{"compound": "GaN(0001), with three F for every four top Ga atoms", "system": "reaction Ga(NMe2)2* + F* + Ga(NMe2)3(g) → Ga(NMe2)3* + GaF(NMe2)2(g) at a top Ga atom (originally bonded to 3 N and 3 F), 1.40 nm² cell", "method": "rev-vdW-DF2//r²SCAN+rVV10", "remark": "not checked against measurements; a state may be metastable; includes a rearrangement of the surface; the polar slab has an unscreened field", "reaction energy for uptake of the ligand [eV]": 1.17}
{"compound": "(1̄11) crystal plane of beta-phase ZrF₄, as a surface", "system": "reaction Zr* + F* + SiH4(g) → ZrH* + SiH3F(g) at a top Zr atom (originally bonded to 6 F), 1.80 nm^2 surface supercell", "method": "ωB97M-V//r²SCAN+rVV10", "remark": "not checked against measurements", "reaction energy for uptake of the ligand [eV]": 1.21}
{"compound": "clean anatase TiO₂(101)", "system": "reaction Ti(CH3COO)* + CH3COOH(g) → Ti(CH3COO)2* + H* (on O) at a top Ti atom (originally bonded to 5 O), 1.55 nm^2 surface supercell", "method": "rev-vdW-DF2//r²SCAN+rVV10", "remark": "not checked against measurements; a state may be metastable", "reaction energy for uptake of the ligand [eV]": -0.88}
{"compound": "ScF3(100) at its fivefold site", "system": "reaction Sc(NMe2)2* + F* + HNMe2(g) → Sc(NMe2)3* + HF(g) at a top Sc atom (originally bonded to 5 F), 1.62 nm² cell", "method": "r²SCAN+rVV10", "remark": "not checked against measurements; a state may be metastable; includes a rearrangement of the surface", "reaction energy for uptake of the ligand [eV]": 1.61}
{"compound": "clean Sc₂O₃(111) slab with the bixbyite structure", "system": "reaction Sc* + H(Me2amd)(g) → Sc(Me2amd)* + H* (on O) (Me2amd = N,N'-dimethylacetamidinate) at a top Sc atom (originally bonded to 5 O), 1.67 nm^2 surface supercell", "method": "RPBE//r²SCAN+rVV10", "remark": "not checked against measurements; a state may be metastable", "reaction energy for uptake of the ligand [eV]": -0.26}
{"compound": "ZrO₂(1̄11) (monoclinic, fluorinated surface, 18.0 F/nm²)", "system": "reaction Zr(OiPr)3* + F* + iPrOH(g) → Zr(OiPr)4* + HF(g) at a top Zr atom (originally bonded to 6 F; already out on the surface, 6.4 Å from its lattice site), rebuilt surface, 1.33 nm² simulation cell", "method": "HSE06-D3(BJ)//r²SCAN+rVV10", "remark": "not checked against measurements; includes a rearrangement of the surface; the surface has many rebuilt forms, and lower ones may exist; the surface is metastable, as it has a lower form", "reaction energy for uptake of the ligand [eV]": 0.21}
{"compound": "NiCl2(10-14) with one added NiCl2 unit", "system": "reaction Ni(OCH3)* + Cl* + CH3OH(g) → Ni(OCH3)2* + HCl(g) at the added Ni atom (originally bonded to 4 Cl), 1.44 nm² cell", "method": "RPBE//r²SCAN+rVV10", "remark": "not checked against measurements; its electronic state is in doubt", "reaction energy for uptake of the ligand [eV]": 0.46}
{"compound": "SnF₄(001) slab", "system": "reaction Sn(NMe2)2* + F* + Ga(NMe2)3(g) → Sn(NMe2)3* + GaF(NMe2)2(g) at a top Sn atom (originally bonded to 6 F), 1.65 nm^2 surface supercell", "method": "RPBE//r²SCAN+rVV10", "remark": "not checked against measurements; a state may be metastable", "reaction energy for uptake of the ligand [eV]": -0.45}